DFT results

## W6V5Ta (Immm, no. 71)
r2SCAN-L results
remark: doubtful: it includes the strain energy of another functional's geometry
formation energy: -0.05 eV per atom

## rock-salt ruthenium monohydride
r²SCAN results
lattice constant a: 3.970 Å
density: 10.84 g/cm³
mean distance to the nearest neighbour: 1.985 Å
shortest distance between two atoms: 1.985 Å

## PuMn2Si2 (I4/mmm)
PBEsol+SOC results
density of states within about 0.2 eV of the Fermi level: 1.431 states/eV per atom
largest spin moment on one atom: 4.256 μB
largest orbital moment on one atom, in size: 2.791 μB

## FeUSi (Pnma, no. 62), cobalt substitutional on iron, 1 in 8
PET-OMat-S (machine-learned potential) results
substitution energy: -0.09 eV

## In6Co4Ca (I-42m, no. 121)
vdW-DF-C09 results
magnetic moment: 0.34 μB per atom

## CsICl6 (R-3m, no. 166)
PET-OMat-S (machine-learned potential) results
volume: 36.6 Å³ per atom

## SnMnTl2Cl6 (R-3, no. 148), (11-20) slab, 14.8 Å film
PBEsol results
remark: not the ground state
ionization energy: 5.18 eV

## YLuO4, (010)-oriented film, about 7 Å thick (on the ordered crystal's own axes)
LDA results
ionization energy: 4.55 eV

## NiKFr2F6 (I4/mmm, no. 139), neutral nickel self-interstitial, 30-atom cell, from the pure elements
PBEsol results
formation energy: 1.19 eV

## NaGaGeO4 (I-4), neutral O interstitial, 35-atom cell, from the pure elements
HSE06 results
formation energy: 1.72 eV

## CoMn8 (I4/mmm, no. 139), (101) slab, 12.5 Å film
PBEsol results
remark: doubtful
mean distance to the nearest neighbour: 2.368 Å
distance between the film's outermost nuclei: 11.46 Å
shortest distance between two atoms: 2.326 Å

## ordered Mg0.8Zn0.2S0.2Te0.6Se0.2 (P1, no. 1)
SevenNet-l3i5 (machine-learned potential) results
transverse speed of sound in a polycrystal: 2.070 km/s
elastic Debye temperature: 223.1 K